DFT results

At the LDA level, a sheet of Hf<sub>2</sub>ZrSnSe<sub>8</sub> (+1% in-plane biaxial strain) shows a work function φ of 5.92 eV.
According to PET-MAD-S 1.6 (machine-learned potential), Cd2BiBr (R-3m) (at 2 GPa) has a mean atomic volume of 27.8 A^3/atom.
According to PBE, Ni<sub>6</sub>GaBi (Pmm2) ((010) plane strained biaxially by +1.5%) has a lattice constant a of 4.292 angstrom, a unit-cell parameter b of 5.274 angstrom, a unit cell dimension c of 4.575 angstrom, a D<sub>calc</sub> of 10.12 g/cm³, a mean NN distance of 2.532 angstrom and a smallest first-neighbour distance of nickel of 2.465 angstrom.
At the SevenNet-l3i5 (machine-learned potential) level, Mg<sub>2</sub>Pt (P6<sub>2</sub>22) shows a mean atomic volume of 19.1 A^3/atom.